{"formula": "ordered Mg₀.₅Zn₀.₅O", "sg": "Pmc2₁", "case": "erbium substituting for magnesium, ordered alloy", "xc": "r2SCAN meta-GGA", "Bader charge of the Er atom in charge state +1 [e]": 2.10}
{"formula": "ScAl7N8", "sg": "Cm", "case": "Er on Al's site, an ordered alloy, on the 2a site with 4 N neighbours at a mean 1.91 Å", "xc": "r2SCAN meta-GGA", "Bader charge of the Er atom in charge state 0 [e]": 1.90}